Calculated properties

At the DFT-HSE06 level, Bi substituting for Ge (next to 2 Ge, 3 Si and 5 W) in W4MoGe5Si5 (space group P1) (1 in 10) shows a density of states within about 0.4 eV of the Fermi level of 0.134 states/eV per atom.

At the DFT-HSE06 level, Pt3Au2 (space group P-3m1) shows a density of states within about 0.4 eV of the Fermi level of 0.649 states/eV per atom.

According to r2SCAN+SOC, ScY2Mg (space group P4mm) has a density of states within about 0.4 eV of the Fermi level of 1.337 states/eV per atom.

According to DFT-PBEsol, a Fe_Co center (site 1 of 2) in Co8TaTi3 (space group P-4m2) (x_Fe = 6.25%) has a density of states within about 0.4 eV of the Fermi level of 1.389 states/eV per atom, a spin polarisation near the Fermi level of -6.68 % and a largest spin moment on one atom of 1.131 μB.

According to r2SCAN+rVV10, Co2Fe4Mn (space group R3m) has a density of states within about 0.4 eV of the Fermi level of 0.791 states/eV per atom, a spin polarisation near the Fermi level of -60.46 % and a largest spin moment on one atom of 3.399 μB.

According to DFT-r2SCAN, Zn2MoTi2Zr (space group Cmmm) has a density of states within about 0.4 eV of the Fermi level of 0.797 states/eV per atom, a shear modulus (Hill average) of 45.17 GPa, a Young's modulus (Hill average) of 121.1 GPa, an energy of mixing from Ti3MoZn2 and Zr3MoZn2 in the Cmmm structure of 46.92 meV/atom, a Poisson's ratio (Hill average) of 0.341 and a longitudinal speed of sound in a polycrystal of 5.199 km/s.

At the MS-PBEl level, a neutral Nb-on-Hf antisite in HfNbMo2N4 (space group P3m1) (32-atom cell) shows a density of states within about 0.4 eV of the Fermi level of 0.481 states/eV per atom.

At the r2SCAN+rVV10+SOC level, La4Pt2AuPb (space group Pmm2) shows a density of states within about 0.4 eV of the Fermi level of 0.705 states/eV per atom.

At the DFT-HSE06 level, a neutral V_Ge center (site 1 of 2) in La8Ge5Bi (space group I-4) (28 atoms per supercell) shows a density of states within about 0.4 eV of the Fermi level of 0.670 states/eV per atom.

At the DFT-PBEsol level, Zn substituting for Co (next to 2 Co and 10 Cu) in Co2PtCu5 (space group Cmmm) (1 in 8) shows a density of states within about 0.4 eV of the Fermi level of 0.843 states/eV per atom, a spin polarisation near the Fermi level of -59.68 % and a largest spin moment on one atom of 1.641 μB.

At the DFT-PBEsol level, a neutral In vacancy in Fe6ZnInN2 (space group Fm-3m) (40-atom cell) shows a density of states within about 0.4 eV of the Fermi level of 1.002 states/eV per atom, a spin polarisation near the Fermi level of -22.27 %, a net spin moment of the cell of 35.61 μB and a largest spin moment on one atom of 1.633 μB.

At the DFT (LDA) level, Fe2Co3Pt5 (space group P4/mmm) shows a density of states within about 0.4 eV of the Fermi level of 1.202 states/eV per atom, a spin polarisation near the Fermi level of -39.38 % and a largest spin moment on one atom of 2.752 μB.

At the DFT-r2SCAN level, an Al_Ga center (site 1 of 3) in Ga4InPd3La2 (space group C222) (substitution level 1/12) shows a density of states within about 0.4 eV of the Fermi level of 0.541 states/eV per atom.

According to DFT-r2SCAN, CdTlAg8Sc10 (space group I4/mmm) has a density of states within about 0.4 eV of the Fermi level of 0.835 states/eV per atom and an energy of mixing from Sc5Ag4Cd and Sc5Ag4Tl in the P4/mmm structure of -3.863 meV/atom.

At the r2SCAN+SOC level, Cu5PdY6 (space group Cmmm) shows a density of states within about 0.4 eV of the Fermi level of 0.633 states/eV per atom.

According to HSE06+D3(BJ), a Mn_Sb center (6-fold site) in YSb4Te7 (space group P-3m1) (substitution level 1/12) has a density of states within about 0.4 eV of the Fermi level of 0.326 states/eV per atom, a spin polarisation near the Fermi level of 0.67 %, a net spin moment of the cell of 5.035 μB and a largest spin moment on one atom of 4.588 μB.